Simulation summary

| Compound | Symmetry | Case | Functional | Remark | Result |
|---|---|---|---|---|---|
| bixbyite In2O3 | Ia-3 | interstitial F next to interstitial H, charge 0 | r2SCAN | - | net atomic charge from Bader analysis for one O atom 0.9 Å from the center of the defect -1.31 e; net atomic charge from Bader analysis for one In atom 1.6 Å from the center of the defect 1.99 e; net atomic charge from Bader analysis for one In atom 2.4 Å from the center of the defect 1.93 e; net atomic charge from Bader analysis for one O atom 2.6 Å from the center of the defect -1.28 e; net atomic charge from Bader analysis for one In atom 2.8 Å from the center of the defect 1.93 e; net atomic charge from Bader analysis for one O atom 2.9 Å from the center of the defect -1.30 e |
| 0.25 ML O(fcc)/Ir(111)-(2×2) | - | surface O atom (bonded to 2 Ir, and to B of the adsorbate; 0.3 Å above the adsorbate-free surface's top heavy atom) beside intact adsorbed BF3, surface coverage 0.98 nm⁻² | r2SCAN on r2SCAN+rVV10 geometries | a bond of the surface opens | atoms-in-molecules (AIM) charge on O in the ground state -1.11 e; Bader charge of O with the core hole (hole charge included) -0.79 e |
| amorphous InGaZnO4 with 6.9 OH per nm² | - | surface O atom (bonded to H, Zn and Ga; donating an H bond to F; 0.5 Å below the adsorbate-free surface's top heavy atom) beside reacted HF (split into F (on Ga) and H (on O)), coverage 0.86 per nm² | r2SCAN on r2SCAN+rVV10 geometries | one small patch, and a learned potential made the glass; the surface is metastable, as it has a lower form; other products may be lower | atoms-in-molecules (AIM) charge on O in the ground state -1.28 e; Bader charge of O with the core hole (hole charge included) -0.86 e |
| chlorinated monoclinic HfO2(-111), with 2.3 terminal Cl and 6.9 bridging Cl per nm² | - | surface O atom (bonded to 3 Hf; 2.8 Å below the surface's top heavy atom; one of 9 alike) | r2SCAN on r2SCAN+rVV10 geometries | - | atoms-in-molecules (AIM) charge on O in the ground state -1.31 e; Bader charge of O with the core hole (hole charge included) -0.80 e; difference between the highest and lowest initial-state O 1s shifts of like atoms 0.15 eV |
| amorphous Al2O3 with 7.2 OH per nm² | - | surface O atom (bonded to 3 Al; 3.0 Å below the adsorbate-free surface's top heavy atom) beside reacted HBr (split into Br (with no bond to the surface) and H (on O)), coverage 0.90 per nm² | r2SCAN on r2SCAN+rVV10 geometries | one small patch, and a learned potential made the glass; the surface is metastable, as it has a lower form; other products may be lower | atoms-in-molecules (AIM) charge on O in the ground state -1.66 e; Bader charge of O with the core hole (hole charge included) -0.93 e |
| Ru(0001) surface with a monolayer of hydrogen adsorbed at fcc hollow sites | - | O atom (in C3H7O; bonded to C, and to 3 Ru of the surface) of reacted acetone (turned into C3H7O (with H from the slab, on Ru)), surface coverage 0.99 nm⁻² | r2SCAN on r2SCAN+rVV10 geometries | other products may be lower | atoms-in-molecules (AIM) charge on O in the ground state -1.03 e; Bader charge of O with the core hole (hole charge included) -0.70 e; number of electrons gained by the adsorbate on core-hole formation from Bader analysis, which overestimates the charge transfer 0.57 |
| alpha-quartz silica | - | C–Cu complex ($\mathrm{C_{O}}$–$\mathrm{Cu_{i}}$), net charge -1 e | r2SCAN | - | net atomic charge from Bader analysis for one O atom 4.8 Å from the center of the defect -1.64 e; net atomic charge from Bader analysis for one O atom 5.5 Å from the center of the defect -1.64 e |
| rutile SnO2 | P42/mnm | Bi on Sn's site, charge +1, atom: O with 2 Sn at 2.09 Å and 1 Bi at 2.10 Å, 2.1 Å from the defect | r2SCAN | - | QTAIM atomic charge of O in the ground state -1.20 e; defect-induced change in the Bader charge on oxygen 0.09 e |
| rutile germania | - | Si–vacancy complex ($\mathrm{Si_{Ge}}$–$\mathrm{V_{O}}$), net charge 0 e | r2SCAN | the vacancy's electrons may be shared out unevenly | net atomic charge from Bader analysis for one O atom 3.6 Å from the center of the defect -1.28 e |
| monoclinic zirconium dioxide | P2$_1$/c, No. 14 | H in an interstitial position ($\mathrm{H_{i}}$), net charge +1 e | r2SCAN | - | net atomic charge from Bader analysis for one O atom 1.0 Å from the center of the defect -1.34 e; net atomic charge from Bader analysis for one O atom 1.9 Å from the center of the defect -1.32 e; net atomic charge from Bader analysis for one O atom 2.3 Å from the center of the defect -1.36 e; net atomic charge from Bader analysis for one Zr atom 2.4 Å from the center of the defect 2.65 e; net atomic charge from Bader analysis for one O atom 2.5 Å from the center of the defect -1.36 e; net atomic charge from Bader analysis for one Zr atom 2.6 Å from the center of the defect 2.66 e |
| bare AlN(10-10) | - | O atom (bonded to C, and to Al of the surface) of intact adsorbed acetic acid, coverage 1.08 per nm² | r2SCAN on r2SCAN+rVV10 geometries | at best metastable, as a reacted form is lower | atoms-in-molecules (AIM) charge on O in the ground state -1.34 e; Bader charge of O with the core hole (hole charge included) -0.76 e; number of electrons gained by the adsorbate on core-hole formation from Bader analysis, which overestimates the charge transfer 0.29 |
| β-gallium(III) oxide | - | substitutional P on the O site ($\mathrm{P_{O}}$), +1 charge state, on the oxygen site with 3 gallium neighbors between 1.84 and 1.94 Å | r2SCAN | - | net atomic charge from Bader analysis for one O atom 1.7 Å from the center of the defect -1.39 e; q$_{Bader}$(Ga) at 2.2 Å from the defect centre (mean of 2 atoms, lower-valued of 2 distinct sets there) 1.67 e; q$_{Bader}$(Ga) for one atom 2.2 Å from the defect center (higher of 2 distinct values at this distance) 1.76 e; net atomic charge from Bader analysis for one O atom 2.7 Å from the center of the defect -1.30 e; net atomic charge from Bader analysis for one O atom 2.8 Å from the center of the defect -1.30 e; mean Bader charge per atom for 2 O atoms lying 3.0 Å from the defect center -1.30 e |